We ran MACE-MPA-0 (machine-learned potential) on RuCo₂Ni₂ [R-3m, no. 166] (ε_biax = +0.8% in the (0001) plane) (remark: without LO-TO splitting) and found that its ω_max(Γ) is 246 cm-1. When LaPdPb₂Si [I4mm, no. 107] (in the unit cell of LaPdGe₂Si) is calculated with r2SCAN (remark: without LO-TO splitting), the ω_max(Γ) is 496 cm-1. When GeSn₉ [R3m, no. 160] (under biaxial strain of +3% in the (0001) plane, other dimensions fixed) is calculated with r2SCAN (remark: without LO-TO splitting), the ω_max(Γ) is 203 cm-1. We ran BEEF-vdW on NiCr [Pmma, no. 51] (remark: without LO-TO splitting) and found that its ω_max(Γ) is 284 cm-1. We ran PET-MAD-S 1.6+D3(BJ) (machine-learned potential) on InGa₅P₃Sb₃ [P3m1, no. 156] (at 3 GPa) (remark: without LO-TO splitting) and found that its ω_max(Γ) is 387 cm-1. We ran MEAM (force field) on Cr₂Co [Fd-3m, no. 227] (ε_biax = -0.5% in the (111) plane) (remark: without LO-TO splitting) and found that its ω_max(Γ) is 809 cm-1. We ran PBEsol on Cu₂MnSnOSe₃ [Cm, no. 8] (remark: without LO-TO splitting) and found that its ω_max(Γ) is 438 cm-1. We ran PET-MAD-S 1.6 (machine-learned potential) on HfTiAu2 [P4mm] (remark: without LO-TO splitting) and found that its ω_max(Γ) is 241 cm-1. When In₂Ga₃As₄Sb [R3m, no. 160] (under biaxial strain of +2% in the (0001) plane, other dimensions fixed) is calculated with PBEsol (remark: without LO-TO splitting), the ω_max(Γ) is 242 cm-1. When Ag₂ZnSiO₄ [Pc, no. 7] (-0.5% uniaxial deformation along [001]) is calculated with r2SCAN (remark: without LO-TO splitting), the ω_max(Γ) is 931 cm-1. We ran HSE12s on Ti₂CuPb [P4/mmm, no. 123] (remark: without LO-TO splitting) and found that its ω_max(Γ) is 274 cm-1. When Cs₂SrOsO₆ [Fm-3m, no. 225] is calculated with LDA (remark: without LO-TO splitting), the ω_max(Γ) is 835 cm-1. We ran CHGNet 0.3.0 (machine-learned potential) on L12 TiIr₃ [Pm-3m, no. 221] (remark: without LO-TO splitting) and found that its ω_max(Γ) is 131 cm-1. We ran r²SCAN+D3(BJ) on Sr₂CdI₆ [P-31m, no. 162] (at 3 GPa) (remark: without LO-TO splitting) and found that its ω_max(Γ) is 162 cm-1. When nickel germanide [P2₁3, no. 198] is calculated with PET-MAD-S 1.6 (machine-learned potential) (remark: without LO-TO splitting), the ω_max(Γ) is 253 cm-1. We ran r2SCAN on Hg₃SeTe₂ [I-4m2, no. 119] (-2.25% uniaxial deformation along [100]) (remark: without LO-TO splitting) and found that its ω_max(Γ) is 150 cm-1.